Computed values

Task: estimate the RPBE//rev-vdW-DF2 result for CH$_3$CH$_2$OH* dissociation to CH$_3$CH$_2$O* + H* on C$_6$H$_6$/Mo(110) with 1.7 C$_6$H$_6$ species/nm² (lateral cell area: 1.75 nm²) (remark: the clean surface's cell may differ in width).
Answer: energy of the transition state less that on the clean surface, both relative to the gas 0.24 eV

Task: estimate the r2SCAN+rVV10//rev-vdW-DF2 result for the reaction Ir(CH2CHCH2)3* → Ir(CH2CHCH2)2(CH2CHCH)* + H* on Ir(111) precovered with 7.4 O per nm² (1.61 nm² cell) (remark: the same calculation in rev-vdW-DF2 missed its lab check on clean surfaces' barriers; the barrier may be too low, as DFT didn't follow the whole path; the clean surface was searched harder than the layer; it binds differently on the clean surface).
Answer: energy of the transition state less that on the clean surface, both relative to the gas 0.82 eV

Task: estimate the optB88-vdW//rev-vdW-DF2 result for the reaction Ru(CH3)Cp(CO)2* → Ru(CH3)(CO)2* + (Cp)* on Ru(0001) precovered with 10.1 O per nm² (lateral cell area: 1.59 nm²) (remark: the same calculation in rev-vdW-DF2 missed its lab check on clean surfaces' barriers; DFT didn't follow the whole path; the clean surface's value is doubtful; it binds differently on the clean surface).
Answer: energy of the transition state less that on the clean surface, both relative to the gas 2.65 eV

Q: What does r2SCAN+rVV10//rev-vdW-DF2 give for the bond-breaking step CH$_3$CH$_2$OH* → CH$_3$CHOH* + H* on fluorine-precovered rhodium (111), 9.9 F nm⁻² (lateral cell area: 1.01 nm²) (remark: the same calculation in rev-vdW-DF2 missed its lab check on clean surfaces' barriers; the slab's lower magnetic state isn't used; it binds differently on the clean surface)?
A: The energy of the transition state less that on the clean surface, both relative to the gas is -0.73 eV.